Calculated properties

HSE run on NaGaPo2 (I4/mcm) finished: computed lowest direct bandgap = 0.48 eV, bandgap calculated with spin–orbit coupling (SOC) = 0.00 eV
r2SCAN+SOC run on SrVO2(PO4) (P21/c) finished: magnitude of the valence-band spin splitting = 0.00 meV, valence-band linear Rashba/Dresselhaus spin-splitting coefficient = 0.00 eV Å, conduction-band spin splitting Δc = 0.00 meV, spin-splitting parameter α of the conduction band = 0.00 eV Å
r2SCAN+rVV10 run on Sr₂Pd₃PtBi₄ (P-4m2) finished: heat of formation = -0.62 eV/atom
r2SCAN+rVV10 run on In(IO₃)₃ (R-3) finished: E(VB) − E(VB−1) = 0.00 eV
r²SCAN run on Na₃CeTi₂Se₆ (C2/m) finished: cerium site moment = 0.99 Bohr magnetons, titanium site moment = 0.88 Bohr magnetons
HSE run on RbAg2F4 (C2/c) finished: computed lowest direct bandgap = 1.77 eV
r²SCAN run on Cr₂MnC (Cmcm) (remark: metallic, and in good metals electrons carry most of the heat) finished: B/G ratio = 1.15, longitudinal wave velocity = 6.81 km s⁻¹, transverse sound velocity = 4.32 km s⁻¹, vm = 4.75 km s⁻¹, Debye temperature (ΘD) = 652 K, minimum lattice contribution to the thermal conductivity = 1.8 W/(m K)
r2SCAN+rVV10 run on PtC₁₀N₂H₈Cl₄ (P-1) finished: energy above the convex hull = 278 meV/atom, cohesive energy per atom = 4.82 eV/atom, crystallographic density Dx = 2.66 g cm⁻³, spin-orbit-corrected formation energy per atom = -0.145 eV/atom